{"compound": "a-InGaZnO₄", "system": "O atom (of a hydroxyl; neighbours Zn at 1.98 Å (which has 4 O), In at 2.20 Å (6 O), In at 2.46 Å (6 O); H at 0.980 Å; 0.98 Å from the defect) at interstitial H (charge +1; as a hydroxyl; nearest metals Zn at 2.4 Å, In at 2.7 Å, In at 2.9 Å, Zn at 2.9 Å and In at 2.9 Å), smeared by 1 eV, energy axis anchored to the peak position measured for ZnO", "method": "LAK with a full core hole on r²SCAN geometries", "remark": "such values missed their lab check; a learned potential made the glass; includes a lasting rearrangement of the glass", "photon energy at which the O K-edge absorption cross section first reaches 0.25 Mb [eV]": 533.65, "center of gravity of the O K-edge absorption from 528 to 548 eV [eV]": 539.21, "location of the 1st of 2 maxima in the O K-edge absorption cross-section [eV]": 536.3, "photon energy of O K-edge absorption peak 2 of 2 [eV]": 538.0}